Computed values

clean (110) surface of tungsten, reaction MoCl5 → MoCl5* (between the inhibitors) at a full inhibitor layer of butanethiol (bound by BuSH → C4H9S* + ½ H2; 6.1 per nm²), less one molecule per cell,, 1.48 nm² periodic slab, gas held at 10 Pa
functional: transition-state theory on rev-vdW-DF2//r²SCAN+rVV10
remark: not checked against measurements; from a constrained structure, not a true saddle; the adsorbed precursor is ionized, so this holds only at about one per cell; the inhibitors move aside, over an unknown barrier; the reference layer relaxed to a lower form; the top may be a constrained point on the way into the layer; with estimated vibrations
Arrhenius activation energy of the reaction from the adsorbed state at 400 °C: 0.82 eV
log k (base 10, k in s⁻¹) for the surface reaction from the adsorbed state at 400 °C: 6.0

pristine (100) surface of TiN, reaction MoCl5 → MoCl4* + Cl* at a full inhibitor layer of butanoic acid (bound by nPrCOOH → C4H7O2* + ½ H2; 5.6 per nm²), 1.78 nm² periodic slab, gas held at 10 Pa
functional: transition-state theory on optB88-vdW//r²SCAN+rVV10
remark: not checked against measurements; an unconfirmed saddle; each molecule is taken to wait as the bound ion; the adsorbed precursor is ionized, so this holds only at about one per cell; with estimated vibrations
Arrhenius activation energy of the reaction from the adsorbed state at 400 °C: 2.28 eV
log k (base 10, k in s⁻¹) for the surface reaction from the adsorbed state at 400 °C: -6.3
log10 of forward reaction events per site per second at 400 °C, disregarding the reverse reaction: -8.1

methylated amorphous SiO2 (a model of SiOCH), with 2.8 Si-CH3 and 1.4 OH per nm², carrying the product of O-H* + Mo(cht)(CO)3 → O-Mo(CO)3(cht·H)*, reaction Mo(CO)3(cht·H)* + H2 → MoH(CO)3* + cht·H2, 1.45 nm² periodic slab, gas held at 10 Pa
functional: transition-state theory on optB88-vdW//r²SCAN+rVV10
remark: not checked against measurements; a higher saddle may lie on the way; one patch of a glass that a learned potential made; the precursor's own reaction is doubtful; the slab may have a lower form; with estimated vibrations
Arrhenius activation energy of the reaction from the adsorbed state at 250 °C: 1.02 eV
log k (base 10, k in s⁻¹) for the surface reaction from the adsorbed state at 250 °C: 0.2
log10 of the backward rate constant (s⁻¹) at 250 °C: 3.2
base-10 logarithm of the reactive sticking coefficient, 250 °C: -12.6

amorphous HfO$_2$ with 6.7 OH/nm², reaction O-H* + Hf(NMe2)4 → O-Hf(NMe2)3* + HNMe2 (Hf(NMe2)4 = tetrakis(dimethylamido)hafnium) at a full inhibitor layer of isopropanol (bound by iPrOH + OH* → C3H7O* + H2O; 5.0 per nm²), less one molecule per cell,, 1.19 nm² periodic slab, gas held at 10 Pa
functional: transition-state theory on ωB97M-V//r²SCAN+rVV10
remark: not checked against measurements; one patch of a glass that a learned potential made; with estimated vibrations
Arrhenius activation energy of the reaction from the adsorbed state at 250 °C: 2.36 eV
log k (base 10, k in s⁻¹) for the surface reaction from the adsorbed state at 250 °C: -12.8
log10 of the backward rate constant (s⁻¹) at 250 °C: 8.2
base-10 logarithm of the reactive sticking coefficient, 250 °C: -25.2

clean (0001) surface of ruthenium, reaction TiCl4 → TiCl4* (between the inhibitors) at a full inhibitor layer of bis(dimethylamino)dimethylsilane (bound by SiMe2(NMe2)2 → SiC6H17N2* + ½ H2; 1.9 per nm²), 1.57 nm² periodic slab, gas held at 10 Pa
functional: transition-state theory on r²SCAN+rVV10
remark: not checked against measurements; from a constrained structure, not a true saddle; the adsorbed precursor is ionized, so this holds only at about one per cell; the inhibitors move aside, over an unknown barrier; the top may be a constrained point on the way into the layer; with estimated vibrations
Arrhenius activation energy of the reaction from the adsorbed state at 250 °C: 0.02 eV
log10 A (s⁻¹), reaction from the adsorbed state, 250 °C: 12.1
log k (base 10, k in s⁻¹) for the surface reaction from the adsorbed state at 250 °C: 11.9

Si(100)-(2×1), with one OH and one H on each dimer, and every OH on the same side of the row, reaction O-H* + MoCl5 → O-MoCl4* + HCl, 1.18 nm² cell, gas at 10 Pa
functional: transition-state theory on rev-vdW-DF2//r²SCAN+rVV10
remark: this method missed its lab check on sticking probabilities; a lower, reacted state exists; includes a surface proton's move; other bonds change too
Arrhenius activation energy of the reaction from the adsorbed state at 250 °C: 0.73 eV
log k (base 10, k in s⁻¹) for the surface reaction from the adsorbed state at 250 °C: 7.6

clean (111) surface of copper, reaction [C2H3O2]* + HfCp2Me2 → Me* + [C2H3O2]Hf(C5H5)2Me* (HfCp2Me2 = bis(cyclopentadienyl)dimethylhafnium) at a full inhibitor layer of acetic acid (bound by AcOH → C2H3O2* + ½ H2; 6.7 per nm²), less one molecule per cell,, 1.48 nm² periodic slab, gas held at 10 Pa
functional: transition-state theory on optB88-vdW//r²SCAN+rVV10
remark: not checked against measurements; from a constrained structure, not a true saddle; with estimated vibrations
Arrhenius activation energy of the reaction from the adsorbed state at 250 °C: 0.67 eV
log k (base 10, k in s⁻¹) for the surface reaction from the adsorbed state at 250 °C: 5.6
log10 of the backward rate constant (s⁻¹) at 250 °C: -1.3
log10 of forward reaction events per site per second at 250 °C, disregarding the reverse reaction: -2.1